Calculated properties

| crystal | symmetry | case | method | remark | result |
|---|---|---|---|---|---|
| a random bcc Mo0.5Nb0.5 alloy | - | - | DFT-r2SCAN | - | lattice parameter a 3.221 Å; average Mo-Mo bond length, d_avg 2.764 Å; average Mo-Nb bond length 2.787 Å; average Nb-Nb bond length, d_avg 2.820 Å |
| an isolated pair of neutral Ga and Kr atoms | - | lowest electronic state found, relative to the separate atoms | scalar-relativistic r2SCAN | not checked against measurements | interatomic potential at 0.6 Å 1015.5 eV; interatomic potential at 0.7 Å 570.5 eV; interatomic potential at 0.8 Å 329.1 eV; interatomic potential at 0.9 Å 201.2 eV; interatomic potential at 1 Å 129.1 eV; interatomic potential at 1.1 Å 85.59 eV |
| an extra C atom in amorphous Ta4N5 | - | mean over cells, without zero-point energy | RPBE on rescaled r2SCAN geometries | not checked against measurements; the glass itself settled at a site, which makes this unsure; for H in metallic glasses such barriers are mostly above the measured ones; a learned potential made the glass | diffusion energy barrier 3.10 eV |
| α-Al2O3 | - | substitutional iron on the aluminum site, +1 charge state, S = 1, near-C1 symmetry | PBEsol on HSE06 geometries | - | total spin population on the Al atoms 0.03 electrons; total spin population on the Fe atoms 1.73 electrons; total spin population on the O atoms 0.25 electrons |
| bare Ir(111) | - | C atom (in CH; bonded to H, and to 3 Ir of the surface) of reacted CH2 (split into CH (on Ir) and H (on Ir)), coverage 0.98 per nm² | r2SCAN ΔSCF on r2SCAN+rVV10 geometries | other products may be lower | C 1s core-level binding energy (CLBE, Fermi-level reference, aligned to one measured peak) 283.69 eV |
| bare W(110) surface | - | reaction [C7H5O]* + MoCl5 → Cl* + [C7H5O]MoCl4* at a full inhibitor layer of benzaldehyde (bound by benzaldehyde → C7H5O* + ½ H2; 2.0 per nm²), 1.48 nm² periodic slab model | r2SCAN+rVV10 | - | Bader charge of the reacting W atom at the transition state 0.27 e; Bader charge of the reacting O atom at the transition state -1.18 e; Bader charge of the reacting Mo atom at the transition state 2.07 e; Bader charge of the reacting Cl atom at the transition state -0.55 e |
| SiHCH2CHCH2* → SiCH2CHCH2* + H* step on the Ni-terminated δ-Ni2Si(100) slab (axes b < a < c) | - | - | rev-vdW-DF2 | - | r(Si···H) of the scissile bond in the transition structure 2.71 Å; magnitude of the imaginary frequency at the transition state in the rigid-slab approximation 241 1/cm; net atomic Bader charges summed over the adsorbate in the transition state 0.04 e; ΔE_ZPE‡ for the forward reaction -0.05 eV |
| amorphous indium zinc oxide with an atomic In:Zn ratio of 1:3 | - | Zn atom (neighbours O at 1.93, 1.95 and 1.97 Å; H at 1.61 Å; nearest metal Zn at 2.60 Å; 1.61 Å from the defect) at interstitial H (charge -1; as H on metal; nearest metals Zn at 1.6 Å, Zn at 1.9 Å, In at 2.7 Å, Zn at 2.9 Å and Zn at 2.9 Å) | HSE06 ΔSCF on r2SCAN geometries | not checked against measurements; a learned potential made the glass; usually not the lowest form at this charge; includes a lasting rearrangement of the glass; without the cell's charged background, about 0.2 eV higher per unit of positive charge | Zn 2p core-level binding energy shift relative to the Zn average in the defect-free film 0.05 eV |
| barium-doped HfO2 in the polar Pca2_1 phase, Ba on 3.12% of cation sites with compensating V_O on 1.56% of O sites | - | (111) film, -2% biaxial strain, one Hf31BaO63 SQS | DFT-r2SCAN | not checked against measurements | lattice parameter a 5.222 Å; b-axis lattice constant 4.997 Å; lattice constant c 5.050 Å |
| free-standing (001) slab of polar orthorhombic (Pca21) ZrO2 with 6 cation layers | - | polar axis ∥ c, 1×2 cell (53 Å²), OH⁻ adsorption on the (+) face and H⁺ adsorption on the (−) face, 1 each per cell | r2SCAN on r2SCAN+rVV10 geometries | not checked against measurements; includes the effect of the field from its faces' net charge; rough, as the bare film leaves this phase | E_ads per charge pair put on the faces of the bare film by taking up H2O (negative if favourable) -0.957 eV |
| In2O3 in the amorphous phase | - | O atom (bonded to 4 In at 2.15 to 2.37 Å), sample 4, generated by quenching, no defect introduced | LAK on r2SCAN geometries | such values missed their lab check; a learned potential made the glass | C_Q(¹⁷O) -1.46 MHz |
| dissociative electron attachment to gas-phase InF(NH2)2 forming NH2⁻ and InF(NH2) | - | - | r2SCAN-D4//ωB97X-D3(BJ) | not checked against measurements | thermochemical threshold E_th(0 K) 2.16 eV |
| zinc-blende GaP | F-43m | Sb on Ga's site, charge +2, no free-carrier scattering | r2SCAN + T-matrix and Boltzmann transport | this method missed its lab check on dopants that give free carriers; the defect's scattering is probably a little low | lattice contribution to the thermal conductivity at 300 K with 1 × 10¹⁷ defects per cm³ 104 W/m·K; lattice thermal conductivity at 300 K for a defect concentration of 1 × 10¹⁸ cm⁻³ 103 W/m·K; κ_L at 300 K with 1 × 10¹⁹ defects/cm³ 93.0 W/m·K; lattice contribution to the thermal conductivity at 300 K with 1 × 10²⁰ defects per cm³ 57.5 W/m·K; lattice part of the thermal conductivity at 300 K with 1 × 10²¹ defects per cm³ 24.4 W/m·K |
| amorphous Si2N2O with 1.7 NH2, 3.4 OH and 3.4 NH per nm² | - | reaction O-H* + SiCl4 → O-SiCl3* + HCl, 1.18 nm² cell | ωB97M-V//r2SCAN+rVV10 | r2SCAN+rVV10 missed its lab check on barriers; its edge-sharing tetrahedra may be unusually reactive; one patch of a glass that a learned potential made; the slab has a lower form | barrier height measured from the adsorbed state 0.53 eV; apparent activation energy relative to the separated reactants 0.03 eV |
| isolated Mo adatom on Mo(110) with in-surface Si at a concentration of 1/4 ML | - | - | transition-state theory on r2SCAN+rVV10 | not checked against measurements; the added element's arrangement is assumed; the prefactor is assumed, and may be tenfold off | rate constant k_ex(25 °C) per path for exchange with a surface atom 0.015 s⁻¹; rate constant k_ex(100 °C) per path for exchange with a surface atom 12 s⁻¹; rate constant k_ex(250 °C) per path for exchange with a surface atom 23000 s⁻¹; rate constant k_ex(400 °C) per path for exchange with a surface atom 1.6e+06 s⁻¹ |
| Al substituting for Zr paired with an O vacancy at the 180° domain wall on (010) in polar orthorhombic (Pca2₁) ZrO2 | - | for a complex in the +1 charge state at (0, 0, 0) and (0.25, -0.25, -0.25) of the nonpolar parent cell, one per 54 Å² of wall, 3-fold oxygen site, tetragonal distortion inverted, polar layers in registry, Pbca-like wall advancing as O moves through the cation plane | LDA on r2SCAN+rVV10 geometries | not checked against measurements; the defect partly reverses its neighbours; a lower path may be missing; a well on the path isn't counted; uncorrected for its images' field, which can attract the wall | maximum cumulative energy rise as the domain wall passes the defect, easier direction 1.146 eV; highest overall energy barrier for domain-wall motion past the defect in the harder direction 1.615 eV |